DFT results

At the TASK on r²SCAN+rVV10 geometries level, 2H-WSe2 (P63/mmc) containing 2.0×10²¹ cm⁻³ substitutional Te_Se defects (6.25% of Se sites) (bulk layered crystal, periodic array of neutral dopants, at the undoped r2SCAN+rVV10 lattice, no spin-orbit coupling) (remark: not checked against measurements) shows a root-mean-square matrix element for electron scattering by dopants, multiplied by the cell volume, at wavevector transfer 1.10 Å⁻¹ and 0.03 eV from the band edge of 9 eV Å³. At the r²SCAN+rVV10 level, a surface Ni atom (bonded to 6 Al and 3 Ni, and to W of the adsorbate; 0.2 Å below the adsorbate-free surface's top heavy atom) beside intact adsorbed WCl6 on pristine NiAl (110) facet (coverage 1.08 per nm²) (remark: partly dissociated, with a bond stretched by over 18%; may be in another magnetic state; at best metastable, as a reacted form is lower) shows a shortest Ni–Al bond length of 2.35 Å, a longest Ni-Al bond distance of 2.56 Å, a d_min(Ni–Ni) of 2.75 Å, a Ni-Ni bond length (max) of 2.78 Å and a length of the Ni-W bond to the adsorbed species of 2.46 Å. At the PBEsol on rescaled r²SCAN geometries level, an unsupported (001) film with a thickness of 2.95 nm, made of niobium arsenide (I4_1md) (20 atomic layers, unlike faces with the top one Nb-terminated, with 8.3 H atoms/nm² adsorbed in an ordered layer on the top face, 300 K, current along the less conductive in-plane <100> axis) (remark: not checked against measurements; functionals differ widely on its moments) shows a G_ball/W (ΔEF = -0.2 eV) of 11.4 G₀/nm, a G_ball/W (ΔEF = -0.1 eV) of 10.4 G₀/nm, a G_ball/W (ΔEF = +0.1 eV) of 5.01 G₀/nm and a G_ball/W (ΔEF = +0.2 eV) of 4.68 G₀/nm. At the r²SCAN ΔSCF level, an In atom (with a share of the trapped electrons; neighbours O at 2.16, 2.22, 2.23 and 2.34 Å; nearest metal Zn at 2.61 Å; 1.88 Å from the defect) at an O vacancy with one H 3.6 Å away (charge -1; as H on metal; the missing O was bonded to 2 In and 1 Ga; the metals nearest to the vacant site are Zn at 1.5 Å, In at 1.9 Å, Zn at 2.1 Å, Zn at 2.6 Å and Ga at 3.0 Å) in InGaZnO4 quenched into the amorphous state at 270 K ps⁻¹ (remark: not checked against measurements; a learned potential made the glass; metals trap two of the electrons, and in HSE06 such forms are almost never as stable as charge +1; includes a lasting rearrangement of the glass; without the cell's charged background, about 0.2 eV higher per unit of positive charge) shows an EB(In 3d) − ⟨EB(In 3d, defect-free film)⟩ of -0.10 eV. At the harmonic transition-state theory on r²SCAN+rVV10//rev-vdW-DF2 level, the reaction Ti(C6H6)2* → Ti(C6H6)* + C6H6* on Si/Ti-terminated Ti5Si3(0001) (remark: the same calculation in rev-vdW-DF2 missed its lab check on barriers; run without spin, with rev-vdW-DF2's change with spin added; the program warned about an electronic state) shows a log10(k_rev/s⁻¹) at 300 °C, per site at unit coverages of -7.7. According to RPBE//rev-vdW-DF2, Hf(CH3) adsorbed on Hf/N-terminated HfN(100) (remark: the same calculation in rev-vdW-DF2 missed its lab check) has an E_form (ref. Hf(s), CH4(g), H2(g)) of 2.15 eV. At the RPBE on r²SCAN geometries level, Li at an Ta site in a-Ta40W35Si25 (mean over sites) (remark: not checked against measurements; a learned potential made the glass; only 2 sites gave a value; sites were chosen for an easy hop of the host's atom) shows a solute–vacancy binding energy for an adjacent Ta vacancy (positive = attraction) of 0.19 eV, a migration barrier into a neighboring Ta vacancy of 0.18 eV and a Q − Q_self for the vacancy hop, with Ta as the self-diffusing atom (barrier difference less binding) of -0.84 eV. According to HSE06 on r²SCAN geometries, an O atom (bonded to 1 In, 1 Ga and 1 Zn; 2.51 Å from the defect) at interstitial H (charge +1; as a hydroxyl; nearest metals Zn at 2.4 Å, Zn at 2.5 Å, Zn at 2.7 Å, Zn at 2.8 Å and Ga at 3.1 Å) in amorphous In-Ga-Zn-O (In:Ga:Zn = 3:1:2) (remark: such values missed their lab check; a learned potential made the glass) has a nuclear quadrupole coupling constant C_Q of ¹⁷O of 5.04 MHz. According to rev-vdW-DF2, CH3CH2CH2CH2 adsorbed on RuAl(110) exposing both Al and Ru atoms (remark: this method missed its lab check) has a formation energy relative to CH4(g) and H2(g) of 1.82 eV. According to rev-vdW-DF2//r²SCAN+rVV10, the reaction Sc(OCH3)2* + CH3OH(g) → Sc(OCH3)3* + H* (on O) at a top Sc atom (originally bonded to 5 O) on Sc2O3 (bixbyite), (111) surface, no adsorbates (1.67 nm² cell) (remark: not checked against measurements; a state may be metastable) has a reaction energy of ligand uptake of -1.09 eV. At the r²SCAN level, a substitutional N impurity at the O site complexed with a substitutional Ti impurity at the Hf site in ordered Hf0.5Zr0.5O2 (Pc) (polar orthorhombic phase, Hf and Zr in alternate (001) planes, charge -1, on the O site with 2 Hf at 2.12 to 2.24 Å and 2 Zr at 2.15 to 2.26 Å) (remark: such values missed their lab check) shows an O 1s binding-energy shift from the defect-free crystal in the initial-state approximation (average of 2 atoms 2.2 Å from the defect center) of -0.12 eV, an O 1s initial-state CLS (binding-energy scale, perfect-crystal reference) of one atom at a distance of 2.3 Å from the defect centre of -0.34 eV, an O 1s initial-state CLS (binding-energy scale, perfect-crystal reference) of one atom at a distance of 2.4 Å from the defect centre of -0.02 eV, an O 1s initial-state CLS (binding-energy scale, perfect-crystal reference) of one atom at a distance of 2.6 Å from the defect centre of -0.18 eV, an O 1s initial-state CLS (binding-energy scale, perfect-crystal reference) of one atom at a distance of 2.9 Å from the defect centre of -0.17 eV and an O 1s initial-state CLS (binding-energy scale, perfect-crystal reference) of one atom at a distance of 3.2 Å from the defect centre of -0.36 eV. At the HSE06 ΔSCF on r²SCAN+rVV10 geometries level, a surface N atom (bonded to 2 Si, and to Si of the adsorbate; 0.2 Å below the adsorbate-free surface's top heavy atom; one of 2 alike) beside reacted Si2Cl6 (split into Cl4Si2 (on N and Si) and 2 × Cl (on Si)) on bare (0001) β-Si3N4 (coverage 0.67 per nm²) (remark: its lab check passed, but had no case like this; the surface is metastable, as it has a lower form; other products may be lower) shows an EB(N 1s) (adsorbate-free surface E_vac = 0, calibrated to one experimental line) of 403.68 eV and a ΔEB(N 1s) relative to the substrate line of 1.02 eV. According to LC-ωPBE-D3(BJ)/SMD//B3LYP-D4, the aqueous cleavage of the Ti-N bond of Ti(NH2)3-NHTi(NH2)3 (a cluster model of a nitrogen-rich nitride of Ti) by H2O2 (keeping its O-O bond) (3 further explicit waters, etchant at 1 mol/L, a path on which the metal first binds the new group) (remark: this method missed its lab check; includes the metal's uptake of water; the metal may hold too few waters; forms with a further bridge, which can be much lower, were left out) has a free energy of the Ti–N bond-breaking transition state TS4 relative to the isolated reactants at 25 °C of -466.9 kJ/mol. According to r²SCAN with a full core hole, an O atom (of a hydroxyl; neighbours Ga at 1.97 Å (which has 5 O), In at 2.13 Å (4 O), In at 2.60 Å (6 O); H at 0.988 Å; 0.99 Å from the defect) at interstitial H (charge +1; as a hydroxyl; nearest metals Ga at 2.5 Å, In at 2.6 Å, In at 2.9 Å, In at 3.0 Å and In at 3.1 Å) in amorphous In-Ga-O with In:Ga = 3:1 (remark: such values missed their lab check; a learned potential made the glass) has an O K-edge XAS onset shift vs. the same atom in the defect-free structure of 2.22 eV and a change in oxygen K-edge X-ray absorption centroid energy from that of the same atom without the defect of 0.95 eV. At the r²SCAN level, AlN (space group P63mc) with 1.39% Sn occupancy of the Al sites (6.7×10²⁰ Sn atoms per cm³) (periodic array of neutral dopants, at the undoped r2SCAN lattice, no spin-orbit coupling) (remark: not checked against measurements) shows a conduction band velocity normalized to the undoped band's at the level one electron per dopant would reach (corrected for the dopant array's band folding) of 0.82, a spectral weight of the unfolded conduction band at the level corresponding to one electron per dopant of 72 %, a fraction of conduction-band weight on tin at the level one electron per dopant would fill to of 7.5 % and a contribution of the replaced host atom to the conduction band before doping, at the Fermi level for one electron per dopant of 0.6 %. At the r²SCAN on r²SCAN+rVV10 geometries level, the adsorbed product of the step O-SiH3* + N2H4 → O-SiH2(NHNH2)* + H2 (earlier: SiH3(NiPr2) binds at O-H and loses NiPr2 as HNiPr2) on SiO2(101) (α-cristobalite, single SiOH: 4.9 nm⁻²) (coverage 0.61 per nm²) (remark: the product may have lower forms) shows an adsorbate-induced vacuum level shift relative to the adsorbate-free surface of -0.41 eV. According to r²SCAN, a substitutional Cl impurity at the S site complexed with a H interstitial in 2H-molybdenum disulfide (P6_3/mmc) (2H polytype, at the measured lattice, charge -1, Cs symmetry, local vibrational mode: the highest of 4, mainly a stretch of Mo-H) has a harmonic vibrational frequency of 1340 cm-1, an ω_harm (72-site cell, 1 k-point) of 1312 cm-1 and a harmonic frequency with the defect's H replaced by D of 955 cm-1. At the ωB97M-V//ωB97X-D3(BJ) level, gas-phase ligand exchange between InH2F and SiH4 to form InH3 and SiH3F shows an Eckart tunneling correction factor for the highest transition state at 100 °C of 1.1, an Eckart tunneling correction factor for the highest transition state at 200 °C of 1, an Eckart tunneling correction factor for the highest transition state at 300 °C of 1 and an Eckart tunneling correction factor for the highest transition state at 400 °C of 1. According to r²SCAN, an O atom (bonded to 2 In and 1 Zn; 2.88 Å from the defect) at interstitial H (charge -1; as a hydroxyl; nearest metals In at 2.4 Å, In at 2.6 Å, Zn at 2.7 Å, Zn at 2.7 Å and In at 2.8 Å) in amorphous In-Zn-O with In:Zn = 2:1 (remark: such values missed their lab check; a learned potential made the glass; it may ionize in a larger cell; metals trap two of the electrons, and in HSE06 such forms are almost never as stable as charge +1) has a nuclear quadrupole coupling constant C_Q of ¹⁷O of 3.57 MHz and an asymmetry parameter η of the electric field gradient tensor of 0.11. At the rev-vdW-DF2 level, the band of the Ge-Si stretch of Si bonded to three C and Ge (one mode per cell) at the reacting site after the step Ge-H* + SiMe3(NMe2) → Ge-SiMe3* + HNMe2 on dimerized Ge(100) slab (2×1 reconstruction, one terminal H per dimer atom) (1.3 nm² cell) (remark: not checked against measurements; the product may have lower forms) shows an out-of-plane IR intensity per cell of 2.9 km/mol. At the HSE06 level, a substitutional Ir impurity at the Zr site in monoclinic zirconia (charge -2, spin 1/2, about C1 symmetry, nucleus: Zr with 7 O at 2.06 to 2.29 Å and 1 Ir at 2.83 Å, 2.83 Å from the atom with the most spin) (remark: this charge is never the stable one) shows a net spin within the atom's Voronoi cell of -0.007 electrons, a s-projected spin magnetization within the atom's PAW sphere of -0.001 electrons and a Nd↑ − Nd↓ in the atom's PAW sphere of -0.004 electrons. According to rev-vdW-DF2, CH2C(CH)CH2 adsorbed on the Al/Cu-terminated (001) surface of η2-CuAl, indexed with b < c < a has a shortest C-Al distance (adsorbate C, surface Al) of 1.96 Å, a shortest C-Cu distance (adsorbate C, surface Cu) of 2.18 Å, a C–H bond length in the adsorbate of 1.10 Å and a longest C–C bond in the adsorbed species of 1.45 Å. According to dielectric-dependent r²SCAN hybrid on r²SCAN geometries, interstitial O at the Frank partial of vacancy type in Si (Fd-3m) (Burgers vector 1/3⟨111⟩, line along ⟨110⟩, fault plane (111), core structure: 5/7 ring, with every atom fourfold, one defect per 15.4 Å of line) (remark: the same calculation in r2SCAN missed its lab check) has a defect–dislocation interaction energy at defect charge q = 0, with attraction counted as positive of 1.45 eV. According to HSE06, a substitutional Al impurity at the Si site complexed with an O monovacancy in zirconium silicate (I4_1/amd) (charge +2, spin 1/2, about C1 symmetry, nucleus: Zr with 8 O at 2.11 to 2.31 Å, 2.18 Å from the atom with the most spin) (remark: the isotropic part is numerically unsure by about 3 MHz; the isotropic part lacks core polarization) has an a_iso(⁹¹Zr) of 11.4 MHz.